Calculated properties

[PET-MAD-S 1.6 (machine-learned potential)] Ta3Mo (space group C2/m): E_form = -0.10 eV/atom
[DFT-r2SCAN] Chevrel-phase SrMo6Se8, substitutional chlorine on the selenium site (3-fold site), site fraction 1/16: substitutional energy = -0.83 eV
[DFT-PBEsol] RuIr3Co (space group C2/m): bulk elastic modulus = 338 GPa
[HSE12s] FeTeO3F (001) (space group P21/c), film 6.2 angstroms in thickness (remark: not the ground state): valence band maximum below the vacuum level = 6.80 eV